First-principles data

When the neutral O interstitial (O_i) in Hf2Ti4In3 (C2/m) (cell size N_atoms = 27) is calculated with r²SCAN, the density of states within about 0.4 eV of the Fermi level is 0.799 states/eV per atom. We ran r2SCAN+SOC on In5GaN4As2 (Cm) and found that its density of states within about 0.4 eV of the Fermi level is 0.063 states/eV per atom. When the neutral Sc vacancy (V_Sc) (next to 12 Al, 1 Hf and 3 Sc) in Sc3HfAl8 (Cm) (cell size N_atoms = 36) is calculated with GGA-PBEsol, the density of states within about 0.4 eV of the Fermi level is 0.513 states/eV per atom. We ran r²SCAN on a neutral native O interstitial (O_i) in MgIrO4 (P21/c) (cell size N_atoms = 24) and found that its density of states within about 0.4 eV of the Fermi level is 0.604 states/eV per atom.